DFT results

HSE06 on r²SCAN geometries predicts that an O atom (bonded to 2 Ga and 1 Zn; 1.90 Å from the defect) at interstitial H (charge +1; as a hydroxyl; nearest metals Zn at 2.5 Å, Ga at 2.6 Å, In at 2.6 Å, In at 2.7 Å and In at 2.7 Å) in amorphous indium gallium zinc oxide with an atomic ratio of In:Ga:Zn = 2:3:1 (remark: such values missed their lab check; a learned potential made the glass) has a quadrupole coupling C_Q of ¹⁷O of 6.00 MHz.
LAK on r²SCAN geometries predicts that an O atom (bonded to 3 Ga; 3.42 Å from the defect) at interstitial H (charge +1; as a hydroxyl; nearest metals Ga at 2.4 Å, Ga at 2.4 Å, Ga at 2.8 Å, Zn at 2.9 Å and Ga at 3.0 Å) in amorphous indium gallium zinc oxide with an atomic ratio of In:Ga:Zn = 1:4:1 (remark: such values missed their lab check; a learned potential made the glass) has a quadrupole coupling C_Q of ¹⁷O of -3.86 MHz.
r²SCAN gives an O atom (bonded to 1 In, 1 Ga and 1 Zn; 2.78 Å from the defect) at an O vacancy (charge +2; the missing O was bonded to 1 Ga and 3 Zn; nearest metals Zn at 2.4 Å, Zn at 2.5 Å, Zn at 2.6 Å, Ga at 2.7 Å and In at 3.1 Å) in amorphous In-Ga-Zn oxide (In:Ga:Zn = 3:2:1) (remark: such values missed their lab check; a learned potential made the glass) a quadrupole coupling C_Q of ¹⁷O of 3.11 MHz and a field-gradient asymmetry η of 0.53.
LAK on r²SCAN geometries predicts that an O atom (bonded to 3 In and 1 Zn at 2.07 to 2.18 Å) in amorphous In-Zn-O with In:Zn = 2:1 (defect-free, quenched sample 3) (remark: such values missed their lab check; a learned potential made the glass) has a quadrupole coupling C_Q of ¹⁷O of 2.66 MHz.
LAK on r²SCAN geometries predicts that an O atom (bonded to 4 In; 3.66 Å from the defect) at interstitial H (charge -1; as H on metal; nearest metals Zn at 1.8 Å, In at 2.0 Å, In at 3.3 Å, In at 3.3 Å and In at 3.4 Å) in amorphous In-Zn oxide (In:Zn = 5:1) (remark: such values missed their lab check; a learned potential made the glass; usually not the lowest form at this charge) has a quadrupole coupling C_Q of ¹⁷O of 2.26 MHz.
LAK on r²SCAN geometries predicts that an O atom (bonded to 1 In, 1 Ga and 1 Zn; 3.94 Å from the defect) at interstitial H (charge +1; as a hydroxyl; nearest metals Ga at 2.4 Å, Ga at 2.5 Å, Zn at 2.9 Å, In at 3.1 Å and Ga at 3.2 Å) in amorphous In-Ga-Zn oxide (In:Ga:Zn = 1:2:1) (remark: such values missed their lab check; a learned potential made the glass; the sign means little, as η is near 1) has a quadrupole coupling C_Q of ¹⁷O of 4.93 MHz.
r²SCAN predicts that an O atom (bonded to 3 Ga; 3.33 Å from the defect) at interstitial H (charge -1; as a hydroxyl; nearest metals Ga at 2.5 Å, Zn at 2.6 Å, Ga at 2.7 Å, Zn at 2.8 Å and Ga at 3.0 Å) in amorphous Ga-Zn-O with Ga:Zn = 5:1 (remark: such values missed their lab check; a learned potential made the glass; metals trap two of the electrons) has a quadrupole coupling C_Q of ¹⁷O of 4.57 MHz and a field-gradient asymmetry η of 0.56.
HSE06 on r²SCAN geometries gives an O atom (bonded to 3 Ga; to 1 In and 3 Ga without the defect; 3.31 Å from the defect) at an O vacancy (charge +2; the missing O was bonded to 3 Ga; nearest metals Ga at 1.6 Å, Ga at 2.0 Å, Ga at 2.1 Å, In at 2.9 Å and Ga at 3.6 Å) in amorphous In-Ga oxide (In:Ga = 1:5) (remark: such values missed their lab check; a learned potential made the glass) a quadrupole coupling C_Q of ¹⁷O of 5.37 MHz.
HSE06 on r²SCAN geometries predicts that an O atom (bonded to 4 Zn; 3.55 Å from the defect) at interstitial H (charge +1; as a hydroxyl; nearest metals Zn at 2.3 Å, Zn at 2.4 Å, Zn at 2.5 Å, Zn at 2.6 Å and Zn at 3.1 Å) in amorphous In-Zn-O with In:Zn = 1:5 (remark: such values missed their lab check; a learned potential made the glass) has a quadrupole coupling C_Q of ¹⁷O of -1.18 MHz.
LAK on r²SCAN geometries predicts that an O atom (bonded to 2 In and 2 Zn; 3.62 Å from the defect) at an O vacancy with one H 4.4 Å away (charge +1; as H on metal; the missing O was bonded to 2 Ga and 1 Zn; the metals nearest to the vacant site are Ga at 1.8 Å, Ga at 2.0 Å, Zn at 2.7 Å, Zn at 2.9 Å and Zn at 3.2 Å) in amorphous InGaZnO4 quenched at 3 K/ps (remark: such values missed their lab check; a learned potential made the glass) has a quadrupole coupling C_Q of ¹⁷O of -1.35 MHz.
HSE06 on r²SCAN geometries predicts that an O atom (bonded to 1 In and 2 Ga; 2.46 Å from the defect) at an O vacancy holding one H (charge +1; as H on metal; the missing O was bonded to 3 Ga; nearest metals Ga at 1.6 Å, Ga at 2.8 Å, Ga at 2.9 Å, In at 3.1 Å and Ga at 3.5 Å) in amorphous In-Ga-O with In:Ga = 1:2 (remark: such values missed their lab check; a learned potential made the glass) has a quadrupole coupling C_Q of ¹⁷O of -6.23 MHz.
LAK on r²SCAN geometries predicts that an O atom (bonded to 4 Zn; 3.24 Å from the defect) at an O vacancy holding two H (charge 0; as two H on metals; the missing O was bonded to 4 Zn; nearest metals Zn at 2.0 Å, Zn at 2.1 Å, Zn at 2.4 Å, Zn at 2.8 Å and Zn at 2.9 Å) in amorphous Ga-Zn oxide (Ga:Zn = 1:5) (remark: such values missed their lab check; a learned potential made the glass; includes a lasting rearrangement of the glass) has a quadrupole coupling C_Q of ¹⁷O of 2.69 MHz.